Computed values

Calculations on a short-circuited NiSi2(001)/AlN(0001)/NiSi2(001) capacitor with a wurtzite film and Si-terminated electrodes (8 cation planes thick, fluorite-type NiSi2 strained to fit the film, abrupt single-domain model, planes counted from the interface that the polarization points away from) with r²SCAN+rVV10 (remark: not checked against measurements; an electrode reconstructed) yield a cation–anion polar displacement along the film normal in cation plane 1 of 0.58 Å, a cation–anion polar displacement along the film normal in cation plane 2 of 0.60 Å, a cation–anion polar displacement along the film normal in cation plane 3 of 0.60 Å, a cation–anion polar displacement along the film normal in cation plane 4 of 0.60 Å, a cation–anion polar displacement along the film normal in cation plane 5 of 0.60 Å and a cation–anion polar displacement along the film normal in cation plane 6 of 0.60 Å.
With r²SCAN+rVV10, we obtain for a shorted capacitor of wurtzite Al0.67Sc0.33N (0001) on Pt(111) and under Ti-ended TiN(111) (8 cation planes thick, ordered alloy with zigzag chains of the rarer cation, fcc Pt and rock-salt TiN strained to fit the film, abrupt single-domain model, polarized away from the top interface, planes counted from the interface that the polarization points away from) (remark: not checked against measurements; the top electrode is strained by up to 5.6%) a cation–anion polar displacement along the film normal in cation plane 1 of 0.64 Å, a cation–anion polar displacement along the film normal in cation plane 2 of 0.54 Å, a cation–anion polar displacement along the film normal in cation plane 3 of 0.54 Å, a cation–anion polar displacement along the film normal in cation plane 4 of 0.55 Å, a cation–anion polar displacement along the film normal in cation plane 5 of 0.55 Å and a cation–anion polar displacement along the film normal in cation plane 6 of 0.54 Å.
With r²SCAN+rVV10, we obtain for (0001)-oriented wurtzite-type AlN between Ti-terminated TiB2(0001) electrodes at zero bias (8 cation layers in the film, TiB2 (AlB2 prototype) strained to the film's in-plane lattice, sharp-interface monodomain model, layers indexed from tail to head of P) (remark: not checked against measurements) a cation–anion polar displacement along the film normal in cation plane 1 of 0.64 Å, a cation–anion polar displacement along the film normal in cation plane 2 of 0.61 Å, a cation–anion polar displacement along the film normal in cation plane 3 of 0.62 Å, a cation–anion polar displacement along the film normal in cation plane 4 of 0.61 Å, a cation–anion polar displacement along the film normal in cation plane 5 of 0.61 Å and a cation–anion polar displacement along the film normal in cation plane 6 of 0.61 Å.
Calculations on a shorted capacitor of wurtzite Al0.67Sc0.33N (0001) between Pt(111) electrodes (10 cation planes thick, ordered alloy with zigzag chains of the rarer cation, fcc Pt strained to fit the film, abrupt single-domain model, planes counted from the interface that the polarization points away from) with r²SCAN+rVV10 (remark: not checked against measurements) yield a cation–anion polar displacement along the film normal in cation plane 1 of 0.44 Å, a cation–anion polar displacement along the film normal in cation plane 2 of 0.52 Å, a cation–anion polar displacement along the film normal in cation plane 3 of 0.51 Å, a cation–anion polar displacement along the film normal in cation plane 4 of 0.51 Å, a cation–anion polar displacement along the film normal in cation plane 5 of 0.51 Å and a cation–anion polar displacement along the film normal in cation plane 6 of 0.51 Å.